DFT results

At the ωB97M-V/C-PCM//B3LYP-D4 level, the aqueous cleavage of the Si-O bond of SiF3-OAl(OH)3⁻ (a cluster model of a silicate of Al) by HF (3 further explicit waters, etchant at 1 mol/L, associative path) (remark: this method missed its lab check; the metal has fewer neighbors than in many solids, so may react far more easily than its film; the metal may hold too few waters; forms with a further bridge, which can be much lower, were left out) shows a Gibbs free energy barrier at 25 °C (largest rise from the reactants or any preceding minimum) of 32.5 kJ mol⁻¹ and a log10 of the Eyring rate constant per bond (s⁻¹) at 25 °C and 1 M etchant of 7.1.
According to PBE0-D3(BJ)/SMD//B3LYP-D4, HCl-mediated Si–N bond cleavage in the Si(NH2)2F-NHSiH3 cluster model of SiN_x in water (3 further explicit waters, etchant at 1 mol/L, its parts already together, an alternative to the lowest path found, associative path) (remark: this method missed its lab check; ωB97M-V's Si-N barriers are far below those from measured etch rates) has a Gibbs free energy barrier at 25 °C (largest rise from the reactants or any preceding minimum) of 75.8 kJ mol⁻¹.
At the LC-ωPBE-D3(BJ)/SMD//B3LYP-D4 level, aqueous-phase scission of the aluminum–phosphorus bond in AlCl2(H2O)-PH2 (a molecular model for AlP) by the OH⁻ ion (3 further explicit waters, etchant at 1 mol/L, hydrolysis) (remark: this method missed its lab check; a lower path may exist; the metal has fewer neighbors than in many solids, so may react far more easily than its film; the metal may hold too few waters; ωB97M-V's barriers on metals are below measured ones) shows a Gibbs free energy barrier at 25 °C (largest rise from the reactants or any preceding minimum) of 54.9 kJ mol⁻¹ and a log10 of the Eyring rate constant per bond (s⁻¹) at 25 °C and 1 M etchant of 3.2.
At the PBE0-D3(BJ)/SMD//B3LYP-D4 level, the aqueous cleavage of the Ti-N bond of Ti(OOH)(OH)2-NHTi(OH)3 (a cluster model of titanium nitride in peroxide) by water (3 further explicit waters, in pure water, hydrolysis) (remark: this method missed its lab check; the metal has fewer neighbors than in many solids, so may react far more easily than its film; the metal may hold too few waters; ωB97M-V's barriers on metals are below measured ones; forms with a further bridge, which can be much lower, were left out) shows a Gibbs free energy barrier at 25 °C (largest rise from the reactants or any preceding minimum) of 16.4 kJ mol⁻¹ and a log10 k (Eyring, per bond, k in s⁻¹, 25 °C, pure water) of 9.9.
According to LC-ωPBE-D3(BJ)/SMD//B3LYP-D4, the acidic hydrolysis of Si(SiH3)3–F (a cluster model for Si after halogen-based etching) at its Si–F bond by H3O⁺ in water (2 further explicit waters, etchant at 1 mol/L, direct path with no adduct) (remark: this method missed its lab check; probably too high, as the hydronium must stay beside the bond) has a Gibbs free energy barrier at 25 °C (largest rise from the reactants or any preceding minimum) of 75.3 kJ mol⁻¹ and a log10 of the Eyring rate constant per bond (s⁻¹) at 25 °C and 1 M etchant of -0.4.
At the PBE0-D3(BJ)/SMD//B3LYP-D4 level, the aqueous oxidation of the Ge-Ge bond of GeH2(OH)-GeH3 (a cluster model of germanium) by H2O2 with NH3 (3 further explicit waters, etchant at 1 mol/L, its parts already together, one-step oxidation) (remark: this method missed its lab check; ωB97M-V's barriers for Ge and SiGe are far above those from measured etch rates) shows a Gibbs free energy barrier at 25 °C (largest rise from the reactants or any preceding minimum) of 99.5 kJ mol⁻¹ and a per-bond log10 TST rate (rate in s⁻¹) for 1 M preassociated etchant at T = 25 °C of -4.6.
According to LC-ωPBE-D3(BJ)/SMD//B3LYP-D4, the aqueous cleavage of the Si-C bond of Si(OH)2F-CH2SiH3 (a cluster model of SiC or SiCO) by water (helped by ethylenediamine) (3 further explicit waters, etchant at 1 mol/L, associative path) (remark: this method missed its lab check) has a Gibbs free energy barrier at 25 °C (largest rise from the reactants or any preceding minimum) of 125.1 kJ mol⁻¹ and a log10 of the Eyring rate constant per bond (s⁻¹) at 25 °C and 1 M etchant of -9.1.
At the LC-ωPBE-D3(BJ)/SMD//B3LYP-D4 level, the aqueous cleavage of the Si-N bond of Si(NH2)2(OH)-NHSiH3 (a cluster model of silicon nitride) by HF (no further explicit waters, etchant at 1 mol/L, an alternative to the lowest path found, associative path) (remark: this method missed its lab check; ωB97M-V's Si-N barriers are far below those from measured etch rates) shows a Gibbs free energy barrier at 25 °C (largest rise from the reactants or any preceding minimum) of 117.8 kJ mol⁻¹.
According to r2SCAN-D4/SMD//B3LYP-D4, the aqueous cleavage of the Si-O bond of Si(OH)3-OPO(OH)2 (a cluster model of phosphosilicate glass) by two HF (3 further explicit waters, etchant at 1 mol/L, its parts already together, associative path) (remark: this method missed its lab check) has a Gibbs free energy barrier at 25 °C (largest rise from the reactants or any preceding minimum) of 28.4 kJ mol⁻¹ and a per-bond log10 TST rate (rate in s⁻¹) for 1 M preassociated etchant at T = 25 °C of 7.8.
At the LC-ωPBE-D3(BJ)/SMD//B3LYP-D4 level, the aqueous oxidation of the Si-Si bond of SiF-Si at a corner of a ten-atom cage cut from silicon and capped with H, as on a (111) face (a cluster model of silicon) by peracetic acid with HF (3 further explicit waters, etchant at 1 mol/L, its parts already together, multistep oxidation) (remark: this method missed its lab check) shows a Gibbs free energy barrier at 25 °C (largest rise from the reactants or any preceding minimum) of 102.2 kJ mol⁻¹ and a per-bond log10 TST rate (rate in s⁻¹) for 1 M preassociated etchant at T = 25 °C of -5.1.
At the r2SCAN-D4/SMD//B3LYP-D4 level, the wet-chemical oxidation of the Ge-Si bond in native-oxide-capped SiGe (Ge(OSiH3)2(SiH3)-SiH3 cluster) by aqueous H2O2 (3 further explicit waters, etchant at 1 mol/L, multistep oxidation) (remark: this method missed its lab check; ωB97M-V's barriers for Ge and SiGe are far above those from measured etch rates) shows a Gibbs free energy barrier at 25 °C (largest rise from the reactants or any preceding minimum) of 73.8 kJ mol⁻¹ and a log10 of the Eyring rate constant per bond (s⁻¹) at 25 °C and 1 M etchant of -0.1.
At the ωB97M-V/C-PCM//B3LYP-D4 level, the aqueous cleavage of the Hf-O bond of Hf(OH)3-OZr(OH)3 (a cluster model of doped or mixed HfO2) by HF (3 further explicit waters, etchant at 1 mol/L, an alternative to the lowest path found, a path on which the metal first binds the new group) (remark: this method missed its lab check; the metal has fewer neighbors than in many solids, so may react far more easily than its film; the metal may hold too few waters; ωB97M-V's barriers on metals are below measured ones; forms with a further bridge, which can be much lower, were left out) shows a Gibbs free energy barrier at 25 °C (largest rise from the reactants or any preceding minimum) of 61.3 kJ mol⁻¹.
According to r2SCAN-D4/SMD//B3LYP-D4, the aqueous cleavage of the Si-Ge bond of Si(SiH3)2(OH)-GeH3 (a cluster model of SiGe) by F⁻ (3 further explicit waters, etchant at 1 mol/L, associative path) (remark: this method missed its lab check; a lower path may exist; ωB97M-V's barriers for Ge and SiGe are far above those from measured etch rates) has a Gibbs free energy barrier at 25 °C (largest rise from the reactants or any preceding minimum) of 46.4 kJ mol⁻¹ and a log10 of the Eyring rate constant per bond (s⁻¹) at 25 °C and 1 M etchant of 4.7.
At the ωB97M-V/SMD//B3LYP-D4 level, Si-C scission in Si(OH)F2-CH2SiH3 by 2HF in water (SiC or SiCO cluster model) (3 further explicit waters, etchant at 1 mol/L, its parts already together, a second alternative to the lowest path found, associative path) (remark: this method missed its lab check) shows a Gibbs free energy barrier at 25 °C (largest rise from the reactants or any preceding minimum) of 148.2 kJ mol⁻¹.
According to LC-ωPBE-D3(BJ)/SMD//B3LYP-D4, the aqueous-phase oxidation of AlCl2(H2O)-NH2 (a model cluster for AlN) with H2O2 at the Al-N bond (3 further explicit waters, etchant at 1 mol/L, multistep oxidation) (remark: this method missed its lab check; B3LYP-D4 and ωB97M-V disagree, so the saddle may be misplaced; the metal has fewer neighbors than in many solids, so may react far more easily than its film; the metal may hold too few waters; ωB97M-V's barriers on metals are below measured ones) has a Gibbs free energy barrier at 25 °C (largest rise from the reactants or any preceding minimum) of 187.4 kJ mol⁻¹ and a log10 of the Eyring rate constant per bond (s⁻¹) at 25 °C and 1 M etchant of -20.0.
At the LC-ωPBE-D3(BJ)/SMD//B3LYP-D4 level, the wet-etch step in which HF in water breaks the Ga-As bond of the GaAs cluster model Ga(OH)2(H2O)-AsH2 (2 further explicit waters, etchant at 1 mol/L, a path on which the metal first binds the new group) (remark: this method missed its lab check; the metal has fewer neighbors than in many solids, so may react far more easily than its film; the metal may hold too few waters; ωB97M-V's barriers on metals are below measured ones) shows a Gibbs free energy barrier at 25 °C (largest rise from the reactants or any preceding minimum) of 61.8 kJ mol⁻¹ and a log10 of the Eyring rate constant per bond (s⁻¹) at 25 °C and 1 M etchant of 2.0.